First-principles data

* the transition state of the gas-phase ligand exchange Co(CH2CHCH2)(CO)3 + AlH(CH3)2 → CoH(CO)3 + Al(CH2CHCH2)(CH3)2, singlet path: ωB97X-V absolute value of the imaginary frequency 290 cm^-1, r(Co–Al) for the extra bond linking the two reactants 2.70 angstrom, Mayer bond order of the additional Co–Al bond between the two reactants 0.22, total Hirshfeld charge of the reactant 1 fragment 0.21 e
* the reaction N2O* → NO* + N* on Ru(0001) precovered with 0.6 cymene per nm², 1.59 nm² cell, cymene: p-cymene: harmonic transition-state theory on optB88-vdW//rev-vdW-DF2 (remark: the same calculation in rev-vdW-DF2 missed its lab check on clean surfaces' barriers; any barrier to entering the layer is left out) base-10 logarithm of the reaction probability per incident gas molecule at 300 °C, if not blocked by the layer 0.0
* Zn-for-Ta substitution in amorphous Ni50Ta50, unweighted average over sites: PBEsol on r2SCAN geometries (remark: the same calculation in r2SCAN missed its lab check; a learned potential made the glass; only 2 sites gave a value; sites were chosen for an easy hop of the host's atom) activation energy of the vacancy hop relative to that of Ta itself (difference in barriers minus vacancy binding) 0.18 eV
* hydroxylated α-cristobalite SiO2(101) (single silanols, 4.9 OH/nm²), O atom (in C4H10GaO3; bonded to H and O; donating an H bond to O) of the adsorbed product of the step O-GaEt2* + O3 → O-GaEt(CH2CH2-OOOH)* (earlier: GaEt3 binds at O-H and loses Et as C2H6), adsorption density 0.61 nm⁻²: r2SCAN ΔSCF on r2SCAN+rVV10 geometries (remark: its lab check passed, but had no case like this; the product may have lower forms) O 1s initial-state shift vs. the substrate line 1.02 eV
* polar orthorhombic HfO2 (space group Pca21), Sc substitutional on Hf neighboring a Si substitutional on Hf (Sc_Hf–Si_Hf), charge -2, spin 1/2, about C1 symmetry, nucleus: O with 1 Si at 1.68 Å and 2 Hf at 2.17 to 2.22 Å, 1.68 Å from the atom with the most spin: HSE06 hybrid DFT (remark: the electron may be partly the host's own) principal component of A(¹⁷O) with the smallest absolute value -57.2 MHz, principal component of A(¹⁷O) with the second-largest magnitude -58.2 MHz, largest-magnitude principal value of the ¹⁷O hyperfine tensor -90.0 MHz, core-polarisation term of the isotropic ¹⁷O HFCC 7.55 MHz
* amorphous In-Ga-O with In:Ga = 1:2, O atom (neighbours Ga at 1.78 Å (which has 4 O), In at 1.97 Å (4 O); 2.92 Å from the defect) at an O vacancy (charge 0; the missing O was bonded to 2 In and 1 Ga; nearest metals In at 1.8 Å, Ga at 1.8 Å, In at 2.5 Å, Ga at 3.6 Å and Ga at 3.6 Å), broadened by 1 eV, energy scale aligned to the experimental peak of ZnO: r2SCAN with a full core hole (remark: not checked against measurements; a learned potential made the glass) O K-edge absorption cross section at the 1st of 4 peaks 0.47 Mb, O K-edge XANES peak height (absolute cross section, 2nd of 4 peaks) 0.92 Mb, oxygen K-edge X-ray absorption cross section at peak 3 of 4 0.68 Mb, O K-edge absorption cross section at the 4th of 4 peaks 0.48 Mb
* HCl* → Cl* + H* on Cl-precovered Ir(111) (7.8 Cl atoms/nm²), in-plane cell area 1.03 nm²: RPBE//rev-vdW-DF2 (remark: the search may have missed a lower arrangement of the layer; it binds differently on the clean surface) transition-state destabilisation relative to the clean surface, both energies referenced to the gas (positive = less stable) 0.98 eV
* 5-atom Mg nanocluster on adsorbate-free beta-Si3N4(0001), most stable cluster geometry obtained, surface reaction not included: DFT (PBEsol) (remark: the same calculation in r2SCAN+rVV10 missed its lab check; an atom lies within the surface; the intact adatom is only metastable; the surface is metastable, as it has a lower form; the flat form isn't level) energy cost of splitting off one atom as an isolated adatom -0.65 eV